We ran r²SCAN+rVV10 on rock-salt PbSe (+0.5% biaxial strain in the (110) plane) and found that its ρ is 8.159 g/cc, its average nearest-neighbor distance ⟨dNN⟩ is 3.072 Å, its shortest center-to-vertex distance in the Pb coordination polyhedron is 3.072 Å, its longest Pb–X distance (X = first-shell neighbor) is 3.085 Å and its εzz (z normal to the (110) plane) is -0.370 %. In the lab, unstrained PbSe (clausthalite, Fm-3m) shows a density of 8.1 g/cm³ (288 K).
When CaSe (R3m) is calculated with PET-MAD-S 1.6 (machine-learned potential), the volume is 26.5 Å³/atom.
When GeSi10C (P3m1) (+0.75% biaxial strain in the (11-20) plane) is calculated with GGA-PBEsol, the volume is 18.8 Å³/atom.
When KLiO4W (I-4) is calculated with GW (G₀W₀@r²SCAN), the calculated minimum direct band gap is 7.459 eV.
We ran GGA-PBEsol on BaCu2Sn2 (C2/m) and found that its DOS within ~0.2 eV of EF is 0.492 states/eV per atom, its Voigt–Reuss–Hill shear modulus is 31.16 GPa, its Hill-averaged Young's modulus is 78.19 GPa, its Poisson's ratio from the Hill-averaged bulk and shear moduli is 0.255, its polycrystalline longitudinal sound velocity is 3.631 km/s and its polycrystalline shear wave velocity is 2.083 km/s.
When Ca3F3N (P21/m) is calculated with HSE, the formation energy from the elements is -2.91 eV atom⁻¹.
We ran GGA-PBEsol on hexagonal CoGeMn (P63/mmc) and found that its formation energy from the elements is -0.22 eV atom⁻¹.
When AuC2K (P42/mmc) (-2.4% biaxial strain in the (001) plane) is calculated with GGA-PBEsol, the calculated minimum direct band gap is 1.686 eV.